Calculated properties

Pt2CuS4 [P2/m], Pd substituting for Cu, 1 in 4 / GFN1-xTB (tight binding) / computed highest occupied to lowest unoccupied eigenvalue gap 0.000 eV
Ta2Nb4As3P3 [C2, No. 5], neutral antisite arsenic on the niobium sublattice (As_{Nb}) (site 3 of 3), 36-atom cell / r²SCAN0 (remark: doubtful: the moment doesn't fit the electron count, so bands are partly filled on this k-mesh) / computed highest occupied to lowest unoccupied eigenvalue gap 0.000 eV / total magnetization of the cell 0.750 Bohr magnetons / maximum site-projected spin moment 0.219 Bohr magnetons
Na2CdTiO4 [I-4, No. 82], substitutional phosphorus impurity at the oxygen site (P_{O}), 1 in 16 / HSE06 / computed highest occupied to lowest unoccupied eigenvalue gap 1.632 eV / total magnetization of the cell 1 Bohr magnetons / maximum site-projected spin moment 0.487 Bohr magnetons
ordered Sn0.3125Ge0.625Si0.0625 [P3m1, No. 156], neutral tin interstitial (Sn_{i}), 48-atom cell / PBEsol / computed highest occupied to lowest unoccupied eigenvalue gap 0.000 eV
Ge7C [Imm2, No. 44], neutral interstitial copper atom (Cu_{i}), 32-atom cell / HSE06 / computed highest occupied to lowest unoccupied eigenvalue gap 0.000 eV
YSc4Ir5 [P4/mmm, No. 123], neutral antisite scandium on the yttrium sublattice (Sc_{Y}), 40-atom cell / LDA / computed highest occupied to lowest unoccupied eigenvalue gap 0.000 eV
AgC2O2 [P21/c, No. 14], substitutional phosphorus impurity at the carbon site (P_{C}) (site 2 of 2), 12.5% P / PBEsol / computed highest occupied to lowest unoccupied eigenvalue gap 0.000 eV
two-layer pseudowollastonite (CaSiO3), substitutional antimony impurity at the calcium site (Sb_{Ca}) (site 2 of 2), 1 in 6 / DD-r²SCANH / computed highest occupied to lowest unoccupied eigenvalue gap 3.846 eV / total magnetization of the cell 1 Bohr magnetons / maximum site-projected spin moment 0.174 Bohr magnetons
La2PbCl2 [P-3m1], neutral Cl interstitial, 30-atom cell / LDA / computed highest occupied to lowest unoccupied eigenvalue gap 0.000 eV
VGeO4 [I-4, No. 82], neutral germanium interstitial (Ge_{i}), 30-atom cell / HSE06 / computed highest occupied to lowest unoccupied eigenvalue gap 2.362 eV / total magnetization of the cell 7 Bohr magnetons / maximum site-projected spin moment 1.536 Bohr magnetons
ordered HfS0.75Se1.25 [Pm, No. 6], substitutional phosphorus impurity at the selenium site (P_{Se}) (site 2 of 5), 1 in 10 / optB88-vdW / computed highest occupied to lowest unoccupied eigenvalue gap 0.000 eV
InGa6AlP8 [P1, No. 1], neutral missing phosphorus atom (v_{P}) (site 4 of 8), 32-atom cell / r2SCAN / computed highest occupied to lowest unoccupied eigenvalue gap 0.000 eV
SrMnF5 [C2/c] / HSE06 (remark: not the ground state) / computed highest occupied to lowest unoccupied eigenvalue gap 3.139 eV / maximum site-projected spin moment 3.765 Bohr magnetons
LaNbO4 [I41/a], Ru substituting for Nb, 1 in 8 / HSE06 / computed highest occupied to lowest unoccupied eigenvalue gap 1.839 eV / total magnetization of the cell 1 Bohr magnetons / maximum site-projected spin moment 0.542 Bohr magnetons
In6GaPAs6 [R3m, No. 160], neutral antisite gallium on the arsenic sublattice (Ga_{As}) (site 1 of 6), 42-atom cell / r2SCAN (remark: doubtful: the moment doesn't fit the electron count, so bands are partly filled on this k-mesh) / computed highest occupied to lowest unoccupied eigenvalue gap 0.000 eV
pilsenite (Bi4Te3), substitutional platinum impurity at the bismuth site (Pt_{Bi}) (6-fold site), 1 in 16 / AM05 / computed highest occupied to lowest unoccupied eigenvalue gap 0.000 eV
In8P5As2Sb [Amm2, No. 38], neutral missing indium atom (v_{In}) (site 2 of 4), 32-atom cell / HSE06 / computed highest occupied to lowest unoccupied eigenvalue gap 0.000 eV
In4Al3As6Sb [Cm, No. 8], substitutional lead impurity at the indium site (Pb_{In}) (site 1 of 4), 1 in 12 / r2SCAN / computed highest occupied to lowest unoccupied eigenvalue gap 0.000 eV
HZn2BO4 [P21, No. 4], neutral missing boron atom (v_{B}), 32-atom cell / HSE06 / computed highest occupied to lowest unoccupied eigenvalue gap 2.684 eV / total magnetization of the cell 1 Bohr magnetons / maximum site-projected spin moment 0.731 Bohr magnetons
Ba3NiGe2O8 [P-3m1, No. 164] / HSE06 / computed highest occupied to lowest unoccupied eigenvalue gap 5.025 eV / maximum site-projected spin moment 1.786 Bohr magnetons
Si7C [I-42m, No. 121], neutral missing silicon atom (v_{Si}) (site 2 of 3), 32-atom cell / HSE06 / computed highest occupied to lowest unoccupied eigenvalue gap 0.109 eV
ordered Sn0.375Ge0.3125Si0.3125 [P3m1, No. 156], substitutional aluminum impurity at the germanium site (Al_{Ge}) (site 1 of 5), 1 in 15 / r2SCAN / computed highest occupied to lowest unoccupied eigenvalue gap 0.000 eV
YH6Cu3O6Cl3 [P-3m1] / HSE06 (remark: not the ground state) / computed highest occupied to lowest unoccupied eigenvalue gap 3.700 eV / maximum site-projected spin moment 0.778 Bohr magnetons
beta-GaS, substitutional germanium impurity at the sulfur site (Ge_{S}), 1 in 16 / HSE06+D3(BJ) / computed highest occupied to lowest unoccupied eigenvalue gap 0.738 eV